Formula, Space group, Case, Method, Electron effective mass [mₑ]
W3MoS6Se2, Imm2, +1% biaxial strain in the (010) plane, PBE+D3(BJ), 0.56